{"compound": "RhNi3Si2(010) surface", "space_group": "Pmc2_1", "system": "13.8 Å thick film", "method": "HSE06", "remark": "doubtful", "electron work function [eV]": 4.61}
{"compound": "Ta3Se4", "space_group": "P63/m", "system": "(11-20) surface, 10.0 Å film", "method": "BLYP", "electron work function [eV]": 4.07}
{"compound": "half-Heusler TaIrGe(110) surface", "system": "10.5 Å thick film", "method": "r²SCAN+D3(BJ)", "electron work function [eV]": 4.45}
{"compound": "Ti2Mo2Rh(110) surface", "space_group": "I4/mmm", "system": "8.8 Å thick film", "method": "vdW-DF", "electron work function [eV]": 3.94}
{"compound": "TaNb2W2Mo(010) surface", "space_group": "Amm2", "system": "9.0 Å thick film", "method": "SCAN+rVV10", "electron work function [eV]": 4.74}
{"compound": "ScHf2Rh4Zn(10-10) surface", "space_group": "R-3m", "system": "6.4 Å thick film", "method": "PBEsol", "electron work function [eV]": 3.83}
{"compound": "Ca3Ga2Ge2(010) surface", "space_group": "Immm", "system": "11.1 Å thick film", "method": "r²SCAN+SOC", "electron work function [eV]": 3.63}
{"compound": "Ti3Ni3GeSi2(10-10) surface", "space_group": "P-62m", "system": "21.0 Å thick film", "method": "HSEsol", "electron work function [eV]": 3.59}
{"compound": "Ru2AgCu3(010) surface", "space_group": "Amm2", "system": "6.3 Å thick film", "method": "HISS", "electron work function [eV]": 4.52}
{"compound": "KRhSe2(11-20) surface", "space_group": "R3m", "system": "3.8 Å thick film", "method": "r²SCAN+D3(BJ)", "electron work function [eV]": 3.72}
{"compound": "Hf2MnIn(110) surface", "space_group": "P4/mmm", "system": "4.4 Å thick film", "method": "PBEsol", "electron work function [eV]": 4.19}
{"compound": "In2AlN2P(010) surface", "space_group": "Imm2", "system": "10.0 Å thick film", "method": "PBEsol", "electron work function [eV]": 3.88}
{"compound": "Hf2ZrIn3", "system": "(010)-oriented slab, approximately 13 Å in thickness, {110}-oriented with respect to the parent tetragonal axes", "method": "rev-vdW-DF2", "electron work function [eV]": 4.12}
{"compound": "CoPt", "space_group": "P4/nmm", "system": "(100) surface, 10.7 Å film", "method": "HSE12s", "electron work function [eV]": 4.61}
{"compound": "MgB4", "space_group": "Pnma", "system": "(001) surface, 3.7 Å film", "method": "TPSS", "electron work function [eV]": 3.90}
{"compound": "TiNbSi(10-10) surface", "space_group": "P-62m", "system": "11.7 Å thick film", "method": "HSE06", "electron work function [eV]": 4.00}
{"compound": "HfTi2Se6", "space_group": "P-31m", "system": "free-standing 2D crystal, N = 2 layers", "method": "rVV10", "electron work function [eV]": 5.43}
{"compound": "Y3Co2(0001) surface", "space_group": "P-3m1", "system": "11.6 Å thick film", "method": "LDA", "electron work function [eV]": 2.77}
{"compound": "Cu2Al(10-10) surface", "space_group": "P-3m1", "system": "3.6 Å thick film", "method": "HISS", "electron work function [eV]": 3.83}
{"compound": "Hf3Si2(101) surface", "space_group": "P4/mbm", "system": "6.4 Å thick film", "method": "rev-vdW-DF2", "electron work function [eV]": 3.91}
{"compound": "Ti2MoGe2Si4(001) surface", "space_group": "C222", "system": "19.6 Å thick film", "method": "PBEsol", "electron work function [eV]": 3.80}
{"compound": "MnPt3Cu", "space_group": "Cmcm", "system": "(001) surface, 7.7 Å film", "method": "HSE12s", "remark": "not the ground state", "electron work function [eV]": 4.81}
{"compound": "CaPdGa2Ge", "space_group": "I4mm", "system": "(100) surface, 8.2 Å film", "method": "LDA", "electron work function [eV]": 3.89}
{"compound": "PtAu8Ag6(0001) surface", "space_group": "R-3", "system": "11.6 Å thick film", "method": "PBEsol", "electron work function [eV]": 5.05}